Computed values

formula & symmetry & system & method & result \\
\hline
Au1 Ge2 Sb1 Te5 & P3m1 & - & LDA & density of states within about 0.2 eV of the Fermi level 0.626 states/eV per atom \\
Mn2 Se3 & R$\bar{3}$c & fixed Mn$_{2}$S$_{3}$ cell & PBEsol & density of states within about 0.2 eV of the Fermi level 0.691 states/eV per atom; largest spin moment on one atom 1.335 μB \\
Li3Ag & Fm-3m & - & PBEsol & density of states within about 0.2 eV of the Fermi level 0.374 states/eV per atom; mean Fermi velocity 7.470 10⁵ m/s; shear modulus (Hill average) 8.28 GPa; Young's modulus (Hill average) 22.62 GPa; elastic constant C11 30.07 GPa; elastic constant C12 27.44 GPa \\
Co2 Fe1 Pt1 & Pmm2 & - & r2SCAN & density of states within about 0.2 eV of the Fermi level 0.736 states/eV per atom; spin polarisation near the Fermi level -63.26 %; largest spin moment on one atom 2.982 μB \\